Calculated properties

Calculations on monoclinic Ir2Fe (#11) with vdW-DF-cx yield a N(E) within ~0.4 eV of EF of 1.078 states/eV per atom and a maximum spin magnetic moment on a single atom of 2.245 μ_B.
Calculations on Pt substituting for W in W (Im-3m) (1 in 32) with r2SCAN yield a N(E) within ~0.4 eV of EF of 0.487 states/eV per atom.
Calculations on Cl at the S position in tetragonal Nb5S4 (#87) (1 in 12) with HSE06 yield a N(E) within ~0.4 eV of EF of 0.373 states/eV per atom.
Calculations on Sb at the Cu position in L12 Cu3Au (1 in 24) with LDA yield a N(E) within ~0.4 eV of EF of 0.292 states/eV per atom.
With PBEsol, we obtain for tetragonal Al8Fe4Np (#139) (remark: doubtful) a N(E) within ~0.4 eV of EF of 1.020 states/eV per atom and a spin polarisation of the electronic states near the Fermi level of 28.81 %.
With PBEsol, we obtain for Fe at the Ru position in tetragonal PtRuTa2 (#139) (1 in 8) a N(E) within ~0.4 eV of EF of 0.742 states/eV per atom.
Calculations on Ga at the B position (next to 3 As and 1 P) in trigonal In3B3P5As (#156) (1 in 9) with HISS (remark: doubtful: the average over energy may be far from the value at the Fermi level itself, and can even change the other way) yield a N(E) within ~0.4 eV of EF of 0.010 states/eV per atom.
Calculations on Se at the Te position (site 1 of 2) in monoclinic Sc4SbTe3 (#12) (1 in 18) with PBEsol yield a N(E) within ~0.4 eV of EF of 0.661 states/eV per atom.